DFT results

crystal; case; theory; remark; shift on doping of the fourth-lowest level into which the valence band edge splits (minority spin) [eV]; spectral weight of the fourth-lowest level into which the valence band edge splits (minority spin) [%]
F-43m 3C-SiC with Be impurities filling 3.12% of the Si sites (N_Be = 1.5×10²¹ cm⁻³); periodic doping, neutral charge state, lattice vectors held at pristine r2SCAN values, 3m symmetry at the dopant, SOC off; LAK on r2SCAN geometries; "not checked against measurements; another form is close in energy, and other methods may prefer it"; 1.061; 10